Within B3LYP-D4/C-PCM, the first transition state in the aqueous cleavage of the Si-P bond of Si(OH)3-PH2 (a cluster model of phosphorus-doped silicon) by OH⁻ (3 further explicit waters, etchant at 1 mol/L, associative path; at this point: Si-O forms and H transfer) is found to have a Si-P distance (bond to the leaving group) of 2.261 Å, a magnitude of the imaginary frequency of 184 cm-1, a Si-O distance (forming bond) of 2.378 Å and an angle between the forming bond and the bond to the leaving group of 80 degrees.